amorphous Ga-Zn-O with Ga:Zn = 1:2, O atom (bonded to 1 Ga and 2 Zn; 3.11 Å from the defect) at interstitial H (charge -1; as H on metal; nearest metals Zn at 1.7 Å, Zn at 1.8 Å, Zn at 1.9 Å, Zn at 2.6 Å and Zn at 3.3 Å)
functional: LAK on r2SCAN geometries
remark: such values missed their lab check; a learned potential made the glass; usually not the lowest form at this charge
oxygen-17 quadrupolar coupling C_Q: -4.71 MHz

Al(CH₃O)I* → Al(CH₃O)* + I* on the Al-terminated D0₂₃ ZrAl₃(110) surface
functional: r2SCAN+rVV10//rev-vdW-DF2
remark: this method puts whole depositions too far uphill
ΔE_rxn (species adsorbed separately): 0.35 eV

α-cristobalite SiO₂(101) surface with 4.9 single silanol groups per nm², surface O atom (bonded to Si, and to Ir of the adsorbate; 0.4 Å below the adsorbate-free surface's top heavy atom) beside the adsorbed product of the step O-H* + Ir(MeCp)(chd) → O-Ir(chd)* + MeCpH (chd = 1,3-cyclohexadiene), at a coverage of 0.61/nm²
functional: HSE06 ΔSCF on r2SCAN+rVV10 geometries
remark: its lab check passed, but had no case like this; the product may have lower forms
O 1s binding energy (referenced to the vacuum level of the adsorbate-free surface, calibrated to one measured line): 536.75 eV
O 1s CLS relative to the substrate component: -1.20 eV

Sb-doped rutile GeO₂ (P42/mnm) with 6.25% of the Ge sites substituted (2.2×10²¹ cm⁻³), periodic dopants in the neutral charge state, lattice vectors of the r2SCAN-relaxed undoped host, spin-orbit effects omitted
functional: TASK on r2SCAN geometries
remark: the same calculation in HSE06 missed its lab check
calculated Eg(doped) − Eg(undoped), taken between host-like band edges: -0.119 eV

the reaction NiCp(NO)(g) + 1/3 Si3H8(g) → NiSi(s) + 2/3 CpH(g) + 1/6 CH2CHCCH(g) + CO(g) + NH3(g)
functional: RPBE//rev-vdW-DF2
remark: this method missed its lab check, putting depositions too far uphill
ΔE_rxn (electronic): -2.36 eV
reaction free energy at 200 °C with each gas at 1 bar: -3.27 eV
reaction free energy at 300 °C with each gas at 1 bar: -3.49 eV
reaction free energy at 400 °C with each gas at 1 bar: -3.70 eV

dissociation of adsorbed CH₃OH into adsorbed CH₃O and H on Ru(0001) with 1.9 preadsorbed Cp ligands per nm², surface cell area 1.59 nm²
functional: harmonic transition-state theory on optB88-vdW//rev-vdW-DF2
remark: the same calculation in rev-vdW-DF2 missed its lab check on clean surfaces' barriers; any barrier to entering the layer is left out
common logarithm of the reaction probability per surface collision from the gas phase at 300 °C, layer blocking not included: -1.4

otherwise H-terminated 4H-SiC(0001) with bilayer steps, reaction CH3Cl(g) → CH3* + Cl* (dissociative adsorption) at two neighbouring atoms of a step's edge (bare C and bare C), 2.62 nm² surface cell
functional: transition-state theory on HSE06-D3(BJ)//r2SCAN+rVV10
remark: r2SCAN+rVV10 missed its lab check on barriers; a higher saddle may lie on the way; a spin crossing wasn't calculated
log10(rate/s⁻¹) per free site from the gas at 1 Torr, 1100 °C: -1.2
log10(rate/s⁻¹) per free site from the gas at 1 Torr, 1350 °C: -0.5
log10(rate/s⁻¹) per free site from the gas at 1 Torr, 1600 °C: 0.1

Al₂O₃ (amorphous, 7.2 surface OH per nm²), surface O atom (bonded to 3 Al; accepting an H bond from O; 2.9 Å below the adsorbate-free surface's top heavy atom) beside intact adsorbed octafluorocyclobutane, at a coverage of 0.90/nm²
functional: PBEsol ΔSCF on r2SCAN+rVV10 geometries
remark: its lab check passed, but had no case like this; one small patch, and a learned potential made the glass; the surface is metastable, as it has a lower form; a bond of the surface opens
O 1s binding energy (referenced to the vacuum level of the adsorbate-free surface, calibrated to one measured line): 535.91 eV
O 1s CLS relative to the substrate component: -0.13 eV

gaseous InCl2(dmp), name: dichloro(3-dimethylaminopropyl)indium
functional: G0W0@ωB97X-D3(BJ)//ωB97X-D3(BJ)
remark: not checked against measurements
BE of occupied level 20 (levels counted from the highest, degeneracies grouped): 23.9 eV
BE of occupied level 21 (levels counted from the highest, degeneracies grouped): 24.3 eV
BE of occupied level 22 (levels counted from the highest, degeneracies grouped): 24.4 eV
BE of occupied level 23 (levels counted from the highest, degeneracies grouped): 24.6 eV
BE of occupied level 24 (levels counted from the highest, degeneracies grouped): 24.8 eV
BE of occupied level 25 (levels counted from the highest, degeneracies grouped): 25.5 eV

wurtzite GaN in P63mc, As on N's site next to B on Ga's site, charge +1, spin 1/2, about Cs symmetry, nucleus: B with 3 N at 1.57 Å and 1 As at 2.22 Å, part of the defect, 2.22 Å from the atom with the most spin
functional: hybrid DFT (HSE06)
remark: in a test radical the isotropic part was over 25% off the all-electron value
boron-11 hyperfine tensor eigenvalue closest to zero: -7.40 MHz
intermediate-magnitude principal value of A(¹¹B): -23.5 MHz
¹¹B principal hyperfine component Azz (largest in magnitude): -23.5 MHz
core contribution to A_iso(¹¹B): -4.21 MHz

m-HfO₂, pair made of tungsten replacing hafnium and hydrogen at an interstitial site (W_{Hf}–Hᵢ), net spin moment: 2 μB for charge -1, 1 μB for charge -2, metastable defect configuration for charge -1
functional: DFT (r2SCAN)
remark: such barriers missed their lab check, and real ones can be far lower
classical electron capture barrier at charge -1 from the configuration coordinate diagram: 0.17 eV

hydroxylated wurtzite ZnO(0001), with 5.6 bridging OH per nm², ordered monolayer of the aminosilane C22H49NSi (O-H* + R-SiMe2(NMe2) → O-SiMe2R* + HNMe2, R = octadecyl), molecular coverage 2.22 nm⁻², 2 per periodic cell
functional: r2SCAN+rVV10 on rev-vdW-DF2 geometries
remark: this kind of calculation missed its lab check; the polar slab has an unscreened field; such changes were mostly too negative
work function change upon coating (vacuum level shift, no band bending): 0.67 eV